Simulation summary

Within optB86b-vdW on r2SCAN geometries, Sn_Ni in NiSi₂ in #225 (remark: not checked against measurements) is found to have a solution energy (against bulk Sn and bulk Ni) of 4.97 eV.
Within r2SCAN+rVV10 on r2SCAN geometries, an interstitial Pt in fluorinated silica glass (SiOF) containing 7% F (q = +1 e, Fermi level in mid-gap, arithmetic mean over the global-minimum sites of the cells) (remark: not checked against measurements; the glass is a bond-switching model) is found to have a solution energy (against bulk Pt) of 4.63 eV and a solution energy (against a free Pt atom) of -1.48 eV.
an extra Ni atom in borophosphosilicate glass at a 3:2:14 ratio of B to P to Si (q = -1 e, Fermi level in mid-gap, arithmetic mean over the global-minimum sites of the cells) was studied in PBEsol on r2SCAN geometries (remark: not checked against measurements; the glass is a bond-switching model), where its solution energy (against bulk Ni) equals 3.99 eV and its solution energy (against a free Ni atom) equals -1.47 eV.
Within PBEsol on r2SCAN geometries, Si_Mo in Mo₂C in #60 (rich limits from the elemental reference phases or the onset of spontaneous vacancy formation, neglecting secondary compound phases) (remark: not checked against measurements) is found to have a solution energy (Mo-rich, Si from bulk Si) of 1.76 eV and a solution energy (C-rich, Si from bulk Si) of 1.45 eV.
Within DFT-r2SCAN, Ru_Ti in Ti in #194 (remark: not checked against measurements) is found to have a solution energy (against bulk Ru) of -0.47 eV.
Within optB86b-vdW on r2SCAN geometries, Al_Si in Mo₃Si in #223 (remark: not checked against measurements) is found to have a solution energy (against bulk Al and bulk Si) of 0.25 eV.
Cr_Ta in TaN in #187 was studied in PBEsol on r2SCAN geometries (remark: not checked against measurements), where its solution energy (against bulk Cr and bulk Ta) equals 2.05 eV.
Within RPBE on r2SCAN geometries, Au_Ta in Ta₂C in #164 (remark: not checked against measurements) is found to have a solution energy (against bulk Au and bulk Ta) of 3.43 eV.
Within DFT-r2SCAN, an interstitial Sc atom in a-SiC:H with 42% H (q = +3 e, Fermi level in mid-gap, arithmetic mean over the global-minimum sites of the cells) (remark: not checked against measurements; the glass is a bond-switching model; charge or spin leaves the guest in some cells; the glass settled further in some cells) is found to have a solution energy (against bulk Sc) of 4.27 eV and a solution energy (against a free Sc atom) of 0.26 eV.
Within DFT-r2SCAN, an extra Nb atom in amorphous Ti38B25N37 (relaxed from the largest voids, mean over sites) (remark: not checked against measurements; a learned potential made the glass; the glass settled further at some sites) is found to have a solution energy (against bulk Nb) of -0.45 eV.
One H2O molecule in non-crystalline ZrSiO₄ (at the minimum-energy site of one simulation cell, centre 1.96 Å from the closest atom of the guest-free glass, closest contact H···O = 1.60 Å) was studied in r2SCAN on r2SCAN+rVV10 geometries (remark: not checked against measurements; a learned potential made the glass; bonds of the glass change; for the intact gas, which may also react with the glass), where its solution energy (from the free gas, negative if bound) equals -1.15 eV.
Within PBEsol on r2SCAN geometries, lanthanum interstitial in amorphous Ir₄₅Ta₅₅ (optimized from starting points in the largest free-volume pockets, avg. over sites) (remark: not checked against measurements; a learned potential made the glass) is found to have a solution energy (against bulk La) of 1.57 eV.
Sc on Al's site in PtAl2 in Fm-3m (rich limits set by the pure elements or spontaneous vacancies, ignoring other compounds) was studied in RPBE on r2SCAN geometries (remark: not checked against measurements), where its solution energy (Pt-rich, Sc from bulk Sc) equals -1.35 eV and its solution energy (Al-rich, Sc from bulk Sc) equals -0.03 eV.
Within RPBE on r2SCAN geometries, interstitial Ge in RuSi in Pm-3m (remark: not checked against measurements; it pushes an atom of Si off its site) is found to have a solution energy (against bulk Ge) of 6.90 eV.
One He atom captured by the Ni monovacancy in Ni₃Si in #221 (He in a Ni vacancy surrounded by 8 Ni and 4 Si, vacancy creation included, He supplied as gas, removed Ni to pure Ni) was studied in PBEsol on rescaled r2SCAN geometries (remark: not checked against measurements), where its solution energy (without zero-point energy) equals 3.74 eV and its solution energy (with zero-point energy from r2SCAN) equals 3.84 eV.
Within optB86b-vdW on r2SCAN geometries, Coᵢ in Ta₅N₆ in #193 (remark: not checked against measurements) is found to have a solution energy (against bulk Co) of 2.63 eV.
Within RPBE on rescaled r2SCAN geometries, Nᵢ in RuO₂ in #136 (ground-state configuration, N kicks out O and occupies its site, 1 O neighbours, host O off lattice sites, μ_N from N₂(g)) (remark: not checked against measurements; run without spin, though r2SCAN would give the crystal moments) is found to have a solution energy (without zero-point energy) of 4.15 eV and a solution energy (with zero-point energy from r2SCAN) of 4.18 eV.
Within DD-PBE0 on r2SCAN geometries, manganese interstitial in amorphous Si₂N₂O (q = +2 e, Fermi level in mid-gap, arithmetic mean over the global-minimum sites of the cells) (remark: not checked against measurements; a learned potential made the glass; the guest binds to a flaw of the glass in some cells) is found to have a solution energy (against a free Mn atom) of -1.52 eV.
rhodium interstitial in amorphous Nb₂O₅ (q = +2 e, Fermi level in mid-gap, arithmetic mean over the global-minimum sites of the cells) was studied in r2SCAN+rVV10 on r2SCAN geometries (remark: not checked against measurements; a learned potential made the glass), where its solution energy (against bulk Rh) equals 0.23 eV and its solution energy (against a free Rh atom) equals -5.56 eV.
Ir_N in WN in #221 (rich limits from the elemental reference phases or the onset of spontaneous vacancy formation, neglecting secondary compound phases) was studied in PBEsol on r2SCAN geometries (remark: not checked against measurements), where its solution energy (W-rich, Ir from bulk Ir) equals 3.25 eV and its solution energy (N-rich, Ir from bulk Ir) equals 4.34 eV.
One N2 molecule in non-crystalline Al₃O₃N (at the minimum-energy site of one simulation cell, centre 2.08 Å from the closest atom of the guest-free glass, closest contact N···O = 2.34 Å) was studied in r2SCAN+rVV10 (remark: not checked against measurements; a learned potential made the glass; for the intact gas, which may also react with the glass), where its solution energy (from the free gas, negative if bound) equals 1.76 eV and its zero-point correction to the solution energy equals 0.07 eV.
One H2 molecule in non-crystalline Sc₂O₃ (at the minimum-energy site of one simulation cell, centre 2.25 Å from the closest atom of the guest-free glass, closest contact H···O = 2.06 Å) was studied in r2SCAN on r2SCAN+rVV10 geometries (remark: not checked against measurements; a learned potential made the glass; for the intact gas, which may also react with the glass), where its solution energy (from the free gas, negative if bound) equals 0.23 eV.
Within RPBE on r2SCAN geometries, Reᵢ in MoSi₂ in #139 (remark: not checked against measurements; may not be converged with the cell's size; it pushes an atom of Mo off its site) is found to have a solution energy (against bulk Re) of 7.14 eV.
Within optB86b-vdW on r2SCAN geometries, Mg_Ti in Ti₅Si₃ in #193 (energetically preferred site among the inequivalent ones) (remark: not checked against measurements) is found to have a solution energy (against bulk Mg and bulk Ti) of 1.35 eV.
an extra K atom in amorphous Ta3N5 (charge +1, Fermi level at mid-gap, mean over cells' lowest sites) was studied in PBEsol on r2SCAN geometries (remark: not checked against measurements; a learned potential made the glass; the glass settled further in some cells), where its solution energy (against bulk K) equals -2.28 eV and its solution energy (against a free K atom) equals -3.20 eV.
potassium interstitial in amorphous HfAl₂O₅ (q = +1 e, Fermi level in mid-gap, arithmetic mean over the global-minimum sites of the cells) was studied in DFT-r2SCAN (remark: not checked against measurements; a learned potential made the glass; the glass settled further in some cells), where its solution energy (against bulk K) equals -1.32 eV and its solution energy (against a free K atom) equals -2.17 eV.
Within RPBE on r2SCAN geometries, interstitial Pd in CoSi2 in Fm-3m (remark: not checked against measurements; it pushes an atom of Co off its site) is found to have a solution energy (against bulk Pd) of -0.01 eV.
Within DFT-r2SCAN, vanadium interstitial in amorphous Si₃N₄ (q = +2 e, Fermi level in mid-gap, arithmetic mean over the global-minimum sites of the cells) (remark: not checked against measurements; a learned potential made the glass; the guest binds to a flaw of the glass in some cells) is found to have a solution energy (against bulk V) of 0.92 eV and a solution energy (against a free V atom) of -3.73 eV.
Within PBE0-D3(BJ) on r2SCAN+rVV10 geometries, one NH3 molecule in non-crystalline TiSi₂O₆ (at the minimum-energy site of one simulation cell, centre 2.28 Å from the closest atom of the guest-free glass, closest contact N···Si = 1.95 Å) (remark: not checked against measurements; a learned potential made the glass) is found to have a solution energy (from the free gas, negative if bound) of -1.05 eV.
Within PBEsol on r2SCAN geometries, Be_P in MoP in #187 (rich limits from the elemental reference phases or the onset of spontaneous vacancy formation, neglecting secondary compound phases) (remark: not checked against measurements) is found to have a solution energy (Mo-rich, Be from bulk Be) of 0.11 eV and a solution energy (P-rich, Be from bulk Be) of 1.64 eV.
One C atom captured by the Mo monovacancy in Mo₃Al in #223 (C coordinated by 4 Mo and 2 Al, vacancy formation energy included, C from CH₄ releasing H₂, removed Mo referenced to elemental Mo) was studied in RPBE on rescaled r2SCAN geometries (remark: not checked against measurements), where its solution energy (without zero-point energy) equals 5.30 eV and its solution energy (with zero-point energy from r2SCAN) equals 4.72 eV.
Within DFT-r2SCAN, one H atom captured by the Ta monovacancy in TaSi₂ in #180 (H neighboring 2 Si and 1 Ta, vacancy creation included, reference states: H₂(g) for added H, elemental tantalum for removed Ta) (remark: not checked against measurements) is found to have a solution energy (without zero-point energy) of 3.81 eV and a solution energy (with zero-point energy) of 3.85 eV.